formula & space group & case & method & remark & result \\
\hline
silanol-terminated SiO$_2$ (α-cristobalite, (101) face) with 4.9 single ≡Si–OH sites per nm² & - & Ga atom (in C12H31GaN3; bonded to 3 N, and to O of the surface) of reacted Ga(NEt2)3 (turned into C12H31GaN3 (with H from the slab, on O)), surface coverage 0.61 nm⁻² & r²SCAN ΔSCF on r²SCAN+rVV10 geometries & its lab check passed, but had no case like this; its calibration, in a metal, may not carry over; other products may be lower & Ga 2p3/2 BE (vs. E$_{vac}$ of the adsorbate-free surface, one-point calibration to experiment) 1122.92 eV \\
amorphous phase of In-Ga-Zn-O with 2:1:1 cation stoichiometry & - & O atom (bonded to 1 In and 2 Ga; 3.41 Å from the defect) at interstitial H (charge -1; as a hydroxyl; nearest metals In at 2.4 Å, Ga at 2.5 Å, In at 2.8 Å, In at 2.8 Å and In at 3.2 Å) & r2SCAN & not checked against measurements; a learned potential made the glass; it may ionize in a larger cell; metals trap two of the electrons, and in HSE06 such forms are almost never as stable as charge +1; includes a lasting rearrangement of the glass; without the cell's charged background, about 0.2 eV higher per unit of positive charge; with the core hole its sign may differ & initial-state contribution to the O 1s binding energy shift from the average over O atoms in the defect-free film -0.33 eV; defect-induced initial-state shift in the O 1s binding energy of the same atom -0.01 eV \\
nonstoichiometric perovskite BaZrO$_3$ missing 1 Zr and 2 O per 8-formula-unit supercell & - & lowest-energy configuration found, zero stress, space group Pm, pseudocubic axes a ≤ b ≤ c, single-domain response at 0 K and constant strain & LDA & not checked against measurements; the cell is polar, so this may be a frozen ferroelectric's response & ε$_r$ along a between E = −1 and +1 MV/cm 53.0; field-induced polarization along a at 1 MV/cm (stiffer sense) 4.56 μC cm⁻²; energy stored per unit volume at 1 MV/cm along a, in the less easily polarised sense 2.24 J/cm³; induced dipole moment per unit volume along a at 1 MV/cm (softer bias polarity) 4.64 μC cm⁻²; dielectric energy density under 1 MV/cm applied in the more polarizable sense along a 2.28 J/cm³ \\
zinc-blende BP & F-43m & F on P's site, charge -1, 1 unpaired electron, F relaxed off the site, no free-carrier scattering, 1e20 defects/cm³ & r²SCAN + T-matrix and Boltzmann transport & this method missed its lab check on dopants that give free carriers; leaves out scattering by the defect's spin or reorientation & phonon thermal conductivity degradation (T = 300 K) 68 %; extra thermal resistivity at T = 300 K 4.4 m K/kW \\
4H-SiC & P63mc & Ge on Si's site next to a vacancy of C, in its lowest form at each charge & HSE06 & not checked against measurements & change in defect formation energy at -1.5% volumetric strain under hydrostatic deformation, charge state +2, Fermi level at the VBM 36 meV; change in defect formation energy at +1.5% volumetric strain under hydrostatic deformation, charge state +2, Fermi level at the VBM -45 meV; ΔE$_{form}$ (-2% biaxial strain, (001) plane, q = +2, E$_F$ at VBM) 135 meV; ΔE$_{form}$ (+2% biaxial strain, (001) plane, q = +2, E$_F$ at VBM) 89 meV; strain-induced shift in formation energy for the lowest-energy defect orientation, uniaxial stress along [100], -1% strain, q = +2, E$_F$ = E$_{VBM}$ 123 meV; strain-induced shift in formation energy for the lowest-energy defect orientation, uniaxial stress along [100], +1% strain, q = +2, E$_F$ = E$_{VBM}$ 34 meV \\
bare Ir(111) & - & surface Ir atom (bonded to 9 Ir, and to Ru of the adsorbate; level with the adsorbate-free surface's top heavy atom; one of 4 alike) beside the adsorbed product of the step Ru(EtCp)2 → Ru(EtCp)* + EtCp*, coverage 0.98 per nm² & RPBE ΔSCF on r²SCAN+rVV10 geometries & its lab check passed, but had no case like this; the product may have lower forms & Ir 4f7/2 core-level binding energy (CLBE, Fermi-level reference, aligned to one measured peak) 60.31 eV; binding energy offset of the iridium 4f7/2 photoemission peak from the substrate's own peak -0.50 eV \\
diffusive transport of manganese in the bulk of ruthenium & - & - & PBEsol & the same calculation in r2SCAN missed its lab check & migration energy of the Mn–vacancy pair on Ru sites 2.14 eV \\
Si (elemental silicon) & Fd$\bar{3}$m, no. 227 & interstitial Zr at the 90° Shockley partial, Burgers vector 1/6⟨112⟩, line along ⟨110⟩, glide plane (111), core structure: glide set, with the double-period reconstruction, one defect per 15.4 Å of line & dielectric-dependent r²SCAN hybrid on r²SCAN geometries & the same calculation in r2SCAN missed its lab check & defect–dislocation interaction energy at defect charge q = +1, with attraction counted as positive 0.93 eV \\
aqueous conversion of [Cu(NH3)5(H2O)]³⁺ (octahedral, triplet) to [Cu(NH3)5]³⁺ (square pyramidal, singlet) & - & stoichiometry completed with H₂O(l) & PBE0-D3(BJ)/SMD//B3LYP-D4 with no outer waters & not checked against measurements & Gibbs energy change under standard-state conditions at 25 °C 14.3 kJ mol⁻¹ \\
NH$_2$/NH-terminated β-Si$_3$N$_4$(0001) (6.0 NH$_2$ nm⁻², 6.0 NH nm⁻²) & - & band of the Hf-N stretch of NH2 bonded to Hf (mixed with the rock of CH3 bonded to N; 2 modes per cell) at the reacting site before the step N-Hf(NH2)(NMe2)2* + NH3 → N-Hf(NH2)2(NMe2)* + HNMe2 (earlier: Hf(NMe2)4 binds at N-H and loses NMe2 as HNMe2, then NH3 replaces the grafted group's NMe2 with NH2, releasing HNMe2), A$_{cell}$ = 1.5 nm² & rev-vdW-DF2 & not checked against measurements; less sure, as it couples to atoms that were held & per-cell infrared absorption intensity for light polarized normal to the surface 20 km/mol \\
scission of surface-bound CH$_3$CCHCCH$_2$ into surface-bound CH$_2$CCHC and CH$_3$ on the Co/Si termination of CoSi$_2$(110) & - & - & RPBE//rev-vdW-DF2 & not checked against measurements & ΔE of reaction with adsorbates at infinite separation 0.89 eV \\
the reaction Ni(iPr-dad)2* → Ni(CH3CH(CH3)NCHCHNC(CH3)CH3)(iPr-dad)* + H* on Al/Ni-terminated NiAl(110) precovered with 1.8 CH3CH(CH2)CH3 per nm² & - & 1.64 nm² cell, iPr-dad: 1,4-diisopropyl-1,4-diazabutadiene & harmonic transition-state theory on rev-vdW-DF2 & this method missed its lab check on clean surfaces' barriers; may be too fast, as any rise to the separated fragments isn't counted & decadic logarithm of the forward rate coefficient in s⁻¹ at 200 °C 5.4; decadic logarithm of the forward rate coefficient in s⁻¹ at 300 °C 6.7; decadic logarithm of the forward rate coefficient in s⁻¹ at 400 °C 7.6 \\
wurtzite gallium mononitride & - & Mn-for-Ga substitution neighboring a P-for-N substitution, lowest-energy structure taken separately for each charge & DD-r²SCAN & not checked against measurements & algebraically smallest eigenvalue of P$_{ij}$, the elastic dipole tensor, in the +2 charge state with E$_F$ at the valence-band edge (positive if the crystal expands) 11.2 eV; middle of the three eigenvalues of the elastic dipole P, charge state q = +2, Fermi level pinned at the VBM, P > 0 for expansion 19.2 eV; largest principal value of the elastic dipole tensor in charge state +2 with the Fermi level at the VBM (positive for lattice expansion) 19.2 eV \\
isolated Ga adatom on clean, distorted cubic TaN(100) & - & - & transition-state theory on r²SCAN+rVV10 with rev-vdW-DF2's prefactor & this method missed its lab check on barriers; the slab's magnetism may be an artefact; a soft, vacancy-free slab, unlike the real crystal & adatom hop rate per path along the second-easiest diffusion direction at 25 °C 540 s⁻¹; adatom hop rate per path along the second-easiest diffusion direction at 100 °C 44000 s⁻¹; adatom hop rate per path along the second-easiest diffusion direction at 250 °C 6.6e+06 s⁻¹; adatom hop rate per path along the second-easiest diffusion direction at 400 °C 1.1e+08 s⁻¹ \\
bilayer of GaSe-type Ga2SSe (Se-Ga-Ga-S from the bottom) on GaS in AbbA BaaB stacking & - & stacking listed bottom to top, anions in uppercase, layers strained to a common in-plane lattice constant & rev-vdW-DF2 with spin-orbit coupling & not checked against measurements & zone-center VBM energy with the top-side vacuum level set to zero -6.167 eV; contribution of layer 1 from the bottom to the valence band maximum 0.00 %; contribution of layer 2 from the bottom to the valence band maximum 100 %; CBM energy at the Γ point referenced to the top-surface vacuum level -4.457 eV; layer-projected weight of the conduction band minimum (CBM) on layer 1 from the bottom 84 %; layer-projected weight of the conduction band minimum (CBM) on layer 2 from the bottom 16 % \\
Mo substituting for Al at the Σ5 (210)[001] symmetric tilt grain boundary in CsCl-type RuAl & - & 0.84 solute atoms per nm² & PBEsol & not checked against measurements; the solute's site lies off the boundary plane & E$_{seg}$ at the most stable site vs. the same site type in bulk RuAl (negative if bound) -0.10 eV \\